Calculated properties

r²SCAN ΔSCF on r²SCAN+rVV10 geometries predicts that a Si atom (bonded to H and Cl, and to 3 Mo of the surface) of intact adsorbed SiH3Cl on adsorbate-free Mo(110) (surface coverage 0.89 nm⁻²) (remark: its lab check passed, but had no case like this; at best metastable, as a reacted form is lower) has a Si 2p3/2 core-level binding energy relative to E$_F$ (calibrated against one experimental peak) of 100.71 eV.
HSE06 + one-dimensional multiphonon theory gives Mg on Si's site next to interstitial C in 4H-SiC (P63mc) (on the quasi-cubic site of Si, net spin 0 μB at charge +2 and 1 μB at charge +1, in a metastable form at charge +1) (remark: the same atoms are lower as another defect; such values missed their lab check badly, and real capture can be far faster) a direct multiphonon-emission cross section for valence-band hole capture at 300 K, q = +1 of 5.9e-19 cm², a direct multiphonon-emission cross section for valence-band hole capture at 150 K, q = +1 of 7.7e-20 cm², a direct multiphonon-emission cross section for valence-band hole capture at 450 K, q = +1 of 1.8e-18 cm², a C$_p$ (300 K, direct multiphonon capture, defect charge q = +1 before capture) of 5.3e-12 cm³/s and an E$_a$ of the hole-capture cross-section σ$_p$(T) around 300 K (initial charge state q = +1) of 0.07 eV.
DFT (r2SCAN) gives the 13 O atoms (those within 4 Å of the defect) at interstitial H (charge -1; as H on metal; nearest metals In at 1.8 Å, In at 1.9 Å, Zn at 2.6 Å, In at 3.2 Å and Zn at 3.5 Å) in amorphous In-Zn-O with In:Zn = 2:1 (remark: not checked against measurements; a learned potential made the glass; usually not the lowest form at this charge; without the cell's charged background, about 0.2 eV higher per unit of positive charge) a mean O 1s binding energy shift in the initial-state approximation, relative to the same atoms without the defect of -0.08 eV.
DFT (r2SCAN) predicts that the P21/c monoclinic phase of Hf$_{0.75}$Zr$_{0.25}$O$_2$ with Ge dopants occupying 3.12% of cation sites (0 GPa, Hf$_{23}$Zr$_8$GeO$_{64}$ quasirandom supercell, single configuration) (remark: not checked against measurements) has an ε$_∞$ (mean) of 4.62.
r²SCAN+rVV10 gives the reaction Zr(dmae)* + Hdmae(g) → Zr(dmae)2* + H* (on O) (dmae = 2-dimethylaminoethoxide) at a top Zr atom (originally bonded to 6 O) on clean m-ZrO$_2$(-111) (in-plane supercell area: 1.33 nm2) (remark: not checked against measurements; a state may be metastable; crowded by its periodic images) a reaction energy of the ligand's uptake of -1.74 eV.
hybrid DFT (HSE06) gives a Mo$_\text{Al}$ center in B3 aluminium arsenide (each chemical potential set to the energy per atom of the pure element) (remark: a hybrid suits this metal reservoir poorly; not checked against measurements) a formation energy with the Fermi level at midgap of 3.14 eV, an energetically most favorable charge state, Fermi level halfway between VBM and CBM of 1 e, a charge-state +1 formation energy (E$_F$ at the VB maximum) of 2.09 eV and a charge-state 0 formation energy (E$_F$ at the VB maximum) of 3.23 eV.
r²SCAN+rVV10 gives one Kr atom in GeSe$_2$ in non-crystalline form (single-cell bottleneck, center-to-nearest-atom distance 2 Å in the pristine glass, closest approach 3.25 Å between Kr and Se, evaluated at the transition state) (remark: a learned potential made the glass; one of the path's saddles is unconfirmed, so the barrier may be too low) a harmonic vibrational frequency of the guest's highest mode with the glass atoms frozen of 130 cm⁻¹ and a 2nd highest harmonic frequency of the guest (host atoms fixed) of 80 cm⁻¹.
B2GP-PLYP-D3(BJ)//ωB97X-D3(BJ) predicts that the gas-phase ion-pair formation e⁻ + Ni(OH)(iPr-amd) → Ni(iPr-amd)⁺ + OH⁻ + e⁻ (iPr-amd: N,N'-diisopropylacetamidinato) (remark: not checked against measurements) has a thermochemical threshold at 0 K of 7.99 eV.
HSE06 on r²SCAN geometries predicts that an O atom (bonded to 4 In; 2.93 Å from the defect) at two interstitial H from a split H2 (charge 0; as one H on metal and a hydroxyl; the metals nearest to either H are In at 1.9 Å, In at 2.1 Å, In at 2.6 Å, In at 2.6 Å and In at 3.1 Å) in am-In$_2$O$_3$ (remark: such values missed their lab check; a learned potential made the glass; includes a lasting rearrangement of the glass) has a ¹⁷O NMR quadrupolar coupling parameter C_Q of 3.07 MHz.
DD-r²SCAN predicts that a Ti$_\text{Y}$ center in cubic yttrium(III) oxide (Ia-3, no. 206) (Y site surrounded by 6 O atoms averaging 2.28 Å away, m$_{tot}$(q = +1) = 0 μB, m$_{tot}$(q = 0) = 1 μB) (remark: such values missed their lab check) has a vertical luminescence energy for conduction-band electron capture, initial defect charge +1 of 1.33 eV and a vertical optical transition energy for electron ionization at q = 0 of 3.98 eV.
TASK gives an O vacancy with added N near the interface of amorphous HfO2 on amorphous InGaZn4O7 (0.9 Å into the amorphous InGaZn4O7 from interface 2) (remark: one site in one model; the glass itself may hold the carrier; the defect moves or rebonds away from this site; includes a wider rearrangement of the stack; the same calculation in HSE06 missed its lab check) a defect level (+5/+4) above E$_V$ of a-InGaZn$_4$O$_7$ of 0.47 eV.
r²SCAN-D4/SMD//B3LYP-D4 with no outer waters gives the aqueous conversion of [Bi(NH2OH)2(H2O)6]³⁺ (distorted dodecahedral, singlet, ligand bound by 2 O on N, protonated at amine N ×2) to [Bi(NH2OH)2(H2O)4]³⁺ (octahedral, singlet, ligand bound by 2 O on N, protonated at amine N ×2) (balanced by liquid water; ligand, in any protonation state: hydroxylamine) (remark: not checked against measurements) a standard free energy change ΔG° at 25 °C of 2.0 kJ/mol.
harmonic transition-state theory on RPBE//rev-vdW-DF2 gives Al(CH$_3$)$_2$Cl* → Al(CH$_3$)Cl* + CH$_3$* on F-precovered, Al-terminated RuAl(100) (13.0 F/nm²) (periodic surface cell of 1.07 square nanometres) (remark: the surface itself rearranges; the layer rearranges into a higher form than its reference, and a lower one may exist; an adsorbed state may be short-lived; the barrier may be too high, as the path starts above the reactants' lowest state; may be too fast, as any rise to the separated fragments isn't counted) a log₁₀ of the forward rate constant k$_f$ (s⁻¹) at 200 °C of 3.1, a log₁₀ of the forward rate constant k$_f$ (s⁻¹) at 300 °C of 4.6 and a log₁₀ of the forward rate constant k$_f$ (s⁻¹) at 400 °C of 5.7.
LAK on r²SCAN geometries gives an In atom (bonded to 5 O; 3.11 Å from the defect) at an O vacancy holding two H (charge +2; as one H on metal and a hydroxyl; the missing O was bonded to 3 In; nearest metals In at 2.1 Å, In at 2.1 Å, In at 2.2 Å, In at 3.0 Å and In at 3.5 Å) in a-In–Ga–Zn–O with cation ratio In:Ga:Zn = 4:1:1 (remark: such values missed their lab check, which had only other elements; a learned potential made the glass; the structure isn't a minimum in HSE06) a C_Q (e²qQ/h) of ¹¹⁵In of -268 MHz.
r²SCAN molecular dynamics gives a primary knock-on antimony atom in AlSb (aluminium antimonide) (F-43m, no. 216) (PKA coordinated by 4 Al, 144-atom supercell, 0 K, recoil direction [1 0.08 0.09], 55° from the direction to a bonded neighbor, impact parameter 1.6 Å with the Al atom 4.9 Å ahead, single trajectory, PKA energy 14.3 eV) a primary knock-on atom (PKA) kinetic energy E$_k$ at a simulation time of 7.57 fs of 13.74 eV, a primary knock-on atom (PKA) kinetic energy E$_k$ at a simulation time of 9.98 fs of 13.36 eV, a primary knock-on atom (PKA) kinetic energy E$_k$ at a simulation time of 14.91 fs of 12.42 eV, a primary knock-on atom (PKA) kinetic energy E$_k$ at a simulation time of 22.69 fs of 10.82 eV, a primary knock-on atom (PKA) kinetic energy E$_k$ at a simulation time of 33.96 fs of 8.93 eV and a primary knock-on atom (PKA) kinetic energy E$_k$ at a simulation time of 53.07 fs of 6.58 eV.
DFT (r2SCAN) predicts that a Ga atom (bonded to 4 O; 2.87 Å from the defect) at an O vacancy (charge +2; the missing O was bonded to 2 Ga and 1 Zn; nearest metals Zn at 2.3 Å, Ga at 2.9 Å, Ga at 2.9 Å, Zn at 3.0 Å and Zn at 3.2 Å) in amorphous Ga-Zn-O with Ga:Zn = 1:5 (remark: such values missed their lab check; a learned potential made the glass; includes a lasting rearrangement of the glass) has a gallium-71 quadrupolar coupling C_Q of 15.5 MHz and an EFG tensor asymmetry of 0.13.